At the DFT (r2SCAN) level, a neutral Va_Cr center (site 1 of 3) in Ta₃VCr₇Al (P3m1, #156) (supercell size: 36 atoms) shows an average outward displacement of the defect's nearest neighbors of -0.080 Å and a maximum host-atom displacement of 0.083 Å.
At the DFT (r2SCAN) level, a neutral Cd_Mg center (site 2 of 2) in ordered Mg₀.₂₅Cd₀.₅Zn₀.₂₅O (P3m1, #156) (supercell size: 48 atoms) shows an average outward displacement of the defect's nearest neighbors of 0.188 Å and a maximum host-atom displacement of 0.225 Å.
According to DFT (r2SCAN), a neutral Va_Pt center (next to 4 In, 6 Pd and 2 Pt) in PtPdIn (C2/m, #12) (supercell size: 36 atoms) has an average outward displacement of the defect's nearest neighbors of -0.035 Å and a maximum host-atom displacement of 0.065 Å.
According to DFT (r2SCAN), a neutral Al vacancy (site 2 of 2) in VAl4O7 (Cmcm) (48-atom cell) has an average outward displacement of the defect's nearest neighbors of 0.335 Å and a maximum host-atom displacement of 0.487 Å.
At the DFT (r2SCAN) level, a neutral Co_Ni center (site 4 of 7) in CoPdNi₁₀ (Imm2, #44) (supercell size: 36 atoms) shows an average outward displacement of the defect's nearest neighbors of -0.005 Å and a maximum host-atom displacement of 0.014 Å.
According to DFT (r2SCAN), a neutral Va_Ga center in MgRhGa (P31m, #157) (supercell size: 27 atoms) has an average outward displacement of the defect's nearest neighbors of -0.092 Å and a maximum host-atom displacement of 0.556 Å.
At the DFT (r2SCAN) level, a neutral Rb vacancy in RbMg4Bi3 (P4/mmm) (32-atom cell) shows an average outward displacement of the defect's nearest neighbors of -0.006 Å and a maximum host-atom displacement of 0.079 Å.
According to DFT (r2SCAN), a neutral Va_As center (site 4 of 7) in ordered Ga₀.₆₂₅Al₀.₃₇₅As₀.₈₇₅Sb₀.₁₂₅ (Pm, #6) (supercell size: 32 atoms) has an average outward displacement of the defect's nearest neighbors of -0.113 Å and a maximum host-atom displacement of 0.580 Å.
According to DFT (r2SCAN), a neutral Va_Ca center in CaLaRh₂ (P4/mmm, #123) (supercell size: 32 atoms) has an average outward displacement of the defect's nearest neighbors of -0.070 Å and a maximum host-atom displacement of 0.366 Å.
At the DFT (r2SCAN) level, a neutral Va_Pd center in PdCu (R-3m, #166) (supercell size: 32 atoms) shows an average outward displacement of the defect's nearest neighbors of -0.050 Å and a maximum host-atom displacement of 0.054 Å.
According to DFT (r2SCAN), a neutral Va_Ir center (5-fold site) in La₂Ir₃AgGa₄ (P-4m2, #115) (supercell size: 30 atoms) has an average outward displacement of the defect's nearest neighbors of -0.060 Å and a maximum host-atom displacement of 0.168 Å.
According to DFT (r2SCAN), a neutral Va_Ge center in HfPtGe (Pnma, #62) (supercell size: 24 atoms) has an average outward displacement of the defect's nearest neighbors of -0.137 Å and a maximum host-atom displacement of 0.252 Å.